Simulation summary

crystal & space group & functional & remark & result \\
\hline
Na1 Rb3 S8 U3 & R-3m, rhombohedral & r2SCAN+rVV10 & - & depth of the opposite-spin VBM below the overall VBM 1.45 eV; fully spin-polarised energy range at the bottom of the conduction band 0.93 eV \\
CdSc3(BO3)4 & R32 & DFT-r2SCAN & - & volume per atom 10.9 A^3/atom \\
F1 O11 V6 & Pm, monoclinic & r2SCAN+U & - & mean Bader charge on vanadium atoms 2.20 e; mean Bader charge on oxygen atoms -1.13 e; mean Bader charge on fluorine atoms -0.76 e \\
ordered Sc$_{3.5}$Ga$_{1.5}$N & Cmmm, orthorhombic & DFT-r2SCAN & - & reflectance at 450 nm 49 %; reflectance at 550 nm 50 %; reflectance at 633 nm 51 %; reflectance at 650 nm 52 % \\
H4 N12 P6 Pb1 & Fmm2, orthorhombic & r2SCAN shifted to the HSE06 gap & - & RI (long-wavelength limit) 1.99; high-frequency dielectric constant ε$_{∞}$ 3.97; n(589 nm) 2.03; birefringence in the long-wavelength limit 0.014; birefringence Δn at 589 nm 0.016; Abbe value 37 \\
Dy1 Li2 O2 Pr1 Se2 & P4mm, tetragonal & DFT-r2SCAN & 4f levels left out & computed smallest valence-to-conduction band separation at the same k-point 3.13 eV \\
Cr4 Ga1 Mn1 S8 & F-43m, cubic & DFT-r2SCAN & - & net magnetization 0.54 μB per atom \\
Al2 Sn1 Zr5 & I4/mcm, tetragonal & DFT-r2SCAN & - & Drude plasma energy ħΩ_p 2.41 eV; Fermi-surface rms average of v$_{F}$ 2.61 ×10⁵ m/s; λ × ρ$_{0}$ 23.5 ×10⁻¹⁶ Ω m²; ħω_p,min 2.29 eV; ħω_p (max) 2.46 eV; figure of merit ρλ along the optimal transport axis 22.5 ×10⁻¹⁶ Ω m² \\
Ge1 Ni2 Rh2 Si1 & P4mm, tetragonal & DFT-HSE06 & - & computed energy band gap 0.00 eV \\
Ac1 Ga1 O6 Ru1 & P-31c, trigonal & DFT-r2SCAN & - & principal component of the electric field gradient at the gallium site 5.37 ×10²¹ V/m²; EFG asymmetry parameter η at the Ga site 0.05; modulus of the gallium nuclear quadrupole coupling e²Qq/h 22.2 MHz; highest Ga NQR frequency 11.1 MHz; principal component of the electric field gradient at the actinium site 17.9 ×10²¹ V/m²; EFG asymmetry parameter η at the Ac site 0.60 \\
Ba3 O5 Sn1 & I4/mcm, tetragonal & DFT-r2SCAN & - & conduction-band effective mass 0.49 mₑ \\
B4 Ca2 Ru5 & Fmmm, orthorhombic & DFT-r2SCAN & - & modulus of the boron nuclear quadrupole coupling e²Qq/h 0.936 MHz; highest B NQR frequency 0.486 MHz \\
K2 Sn1 Zn1 & Cmcm, orthorhombic & DFT-r2SCAN & - & modulus of the zinc nuclear quadrupole coupling e²Qq/h 37.9 MHz; highest Zn NQR frequency 11.2 MHz; principal component of the electric field gradient at the tin site 1.75 ×10²¹ V/m²; EFG asymmetry parameter η at the Sn site 0.97 \\
Na3 Np2 S6 Ti1 & C2/m, monoclinic & DFT-r2SCAN & - & μ_0M_s 0.39 T \\
Ba2 Np1 Rb1 S5 & Immm, orthorhombic & r2SCAN+rVV10 & - & effective electron mass in the a direction 1.1 mₑ; effective mass of electrons along the crystallographic c axis 33 mₑ \\
Cr1 Ni2 Pd1 & P4/mmm, tetragonal & DFT-r2SCAN & - & N(E$_{F}$) 0.79 per eV per atom \\
Ag1 Ge1 Mg1 Pd1 & F-43m, cubic & DFT-r2SCAN & - & volume per atom 16.2 A^3/atom \\
Ba4 C4 F2 Mg1 N8 & P2$_{1}$/c, monoclinic & DFT-r2SCAN & - & shear modulus μ 25.6 GPa; Young's modulus of elasticity 68.1 GPa; Poisson coefficient 0.33; density 4.47 g/cm³; K 67.5 GPa; universal anisotropy 1.2 \\
TiPd5Sb & P4/mmm & DFT-r2SCAN & - & real part of the relative permittivity at 633 nm -0.73; ε$_{2}$ at 633 nm 44 \\
Ag1 Fe2 Ga1 Te4 & I-42m, tetragonal & r2SCAN+rVV10 & - & shear modulus μ 15.3 GPa; Young's modulus of elasticity 41.7 GPa; Poisson coefficient 0.36; density 5.78 g/cm³; K 49.4 GPa; universal anisotropy 1.1 \\
Ho2Ti3Si4 & P41212 & DFT-r2SCAN & - & net magnetisation without the 4f contribution 1.3 μB per formula unit; μ₀M (excl. 4f moments) 0.095 T; percent spin polarization at the Fermi level excluding 4f moments -5 \\
ScInSn2 & P4/mmm & DFT-r2SCAN & - & In–Sn nearest-neighbor distance 3.20 Å; Sc–Sn nearest-neighbor distance 3.20 Å \\
Cd1 La1 Mg1 Ni1 & Cmc2$_{1}$, orthorhombic & DFT-r2SCAN & - & color coordinate L* 82; CIE 1976 a* coordinate -3; CIE b* 1; chroma (C*$_{ab}$) 3 \\
Lu3 Pd1 Ru2 & P4/mmm, tetragonal & DFT-r2SCAN & - & reflectance at 450 nm 38 %; reflectance at 550 nm 48 %; reflectance at 633 nm 56 %; reflectance at 650 nm 58 % \\